Task: estimate the DFT-r2SCAN result for Cu2BiAlOSe3 [P1].
Answer: hole mass (harmonic mean over directions) 1.964 m_e

Q: What does DFT-HSE06 give for WMoIrPt [Pmmm]?
A: The lowest optical phonon at the zone centre (negative if imaginary) is 85.14 cm⁻¹.